Relaxed structures from a DFT study of the reaction BH3(g) → BH2* + H* (dissociative adsorption) at the two atoms of one dimer (bare Si and bare Si) on otherwise H-covered 3C-SiC(001)-2×1

They can include metastable forms and reference structures, such as a clean host or a free molecule. Learned potentials proposed many of the starting structures, and made any amorphous part.

A slab (BC48H33Si64), relaxed in r2SCAN+rVV10 with the first 48 atoms held:
146
Lattice="12.311 0 0 0 12.311 0 0 0 25" pbc="T T F"
H 1.539 1.739 6
H 4.617 1.739 6
H 7.694 1.739 6
H 10.772 1.739 6
H 1.539 4.416 6
H 4.617 4.416 6
H 7.694 4.416 6
H 10.772 4.416 6
H 1.539 7.895 6
H 4.617 7.895 6
H 7.694 7.895 6
H 10.772 7.895 6
H 1.539 10.572 6
H 4.617 10.572 6
H 7.694 10.572 6
H 10.772 10.572 6
Si 1.539 1.21 7.393
Si 4.617 1.21 7.393
Si 7.694 1.21 7.393
Si 10.772 1.21 7.393
Si 1.539 4.946 7.393
Si 4.617 4.946 7.393
Si 7.694 4.946 7.393
Si 10.772 4.946 7.393
Si 1.539 7.365 7.393
Si 4.617 7.365 7.393
Si 7.694 7.365 7.393
Si 10.772 7.365 7.393
Si 1.539 11.101 7.393
Si 4.617 11.101 7.393
Si 7.694 11.101 7.393
Si 10.772 11.101 7.393
C 0 1.539 8.399
C 3.078 1.539 8.399
C 6.156 1.539 8.399
C 9.233 1.539 8.399
C 0 4.617 8.399
C 3.078 4.617 8.399
C 6.156 4.617 8.399
C 9.233 4.617 8.399
C 0 7.694 8.399
C 3.078 7.694 8.399
C 6.156 7.694 8.399
C 9.233 7.694 8.399
C 0 10.772 8.399
C 3.078 10.772 8.399
C 6.156 10.772 8.399
C 9.233 10.772 8.399
Si 3.09 0 9.527
Si 6.142 0 9.528
Si 9.247 0 9.526
Si 12.3 0 9.528
Si 3.09 3.078 9.458
Si 6.14 3.079 9.46
Si 9.246 3.078 9.455
Si 12.303 3.076 9.454
Si 3.09 6.155 9.529
Si 6.134 6.156 9.527
Si 9.242 6.156 9.525
Si 12.302 6.156 9.521
Si 3.09 9.233 9.458
Si 6.14 9.232 9.46
Si 9.247 9.234 9.455
Si 12.304 9.235 9.454
C 1.539 3.077 10.532
C 7.698 3.08 10.54
C 1.54 9.233 10.533
C 7.699 9.232 10.539
C 1.54 0 10.575
C 4.615 0 10.627
C 7.697 0 10.571
C 10.772 0 10.627
C 4.616 3.082 10.592
C 10.774 3.073 10.578
C 1.538 6.155 10.572
C 4.614 6.156 10.634
C 7.687 6.156 10.579
C 10.771 6.156 10.619
C 4.616 9.23 10.593
C 10.774 9.238 10.578
Si 7.693 1.548 11.625
Si 1.541 1.552 11.624
Si 1.54 4.603 11.621
Si 7.649 4.605 11.627
Si 1.541 7.707 11.622
Si 7.65 7.707 11.627
Si 1.542 10.759 11.625
Si 7.693 10.764 11.625
Si 4.617 1.551 11.72
Si 10.774 1.55 11.718
Si 4.611 4.609 11.735
Si 10.787 4.598 11.693
Si 4.611 7.702 11.735
Si 10.788 7.713 11.694
Si 4.617 10.76 11.72
Si 10.774 10.761 11.718
C 0.015 4.604 12.744
C 0.016 7.706 12.744
C 0.021 1.544 12.757
C 3.058 1.547 12.761
C 6.178 1.543 12.753
C 9.214 1.547 12.758
C 3.043 4.614 12.765
C 6.166 4.617 12.788
C 9.242 4.604 12.758
C 3.045 7.694 12.769
C 6.168 7.697 12.786
C 9.243 7.708 12.759
C 0.021 10.766 12.757
C 3.058 10.763 12.761
C 6.179 10.77 12.752
C 9.214 10.764 12.757
Si 8.72 6.156 13.561
Si 0.35 -0.001 13.789
Si 2.732 0 13.791
Si 6.5 0 13.788
Si 8.884 0 13.791
Si 0.348 3.077 13.803
Si 2.73 3.079 13.813
Si 6.485 3.07 13.817
Si 8.869 3.067 13.814
Si 0.307 6.155 13.771
Si 2.703 6.153 13.812
Si 0.348 9.233 13.802
Si 2.73 9.231 13.814
Si 6.486 9.243 13.817
Si 8.87 9.245 13.815
Si 6.366 6.16 13.965
H 11.785 6.151 15.013
H 3.439 0.001 15.096
H 5.791 0.001 15.091
H 9.598 0.001 15.093
H 11.946 0.002 15.09
H 5.79 3.011 15.119
H 3.445 3.08 15.112
H 9.604 3.072 15.101
H 11.929 3.085 15.095
H 3.373 6.144 15.128
H 3.445 9.232 15.113
H 9.607 9.24 15.101
H 11.929 9.223 15.095
H 5.791 9.302 15.118
B 5.833 6.202 15.893
H 5.126 7.173 16.046
H 5.255 5.165 16.137
H 6.886 6.301 16.491
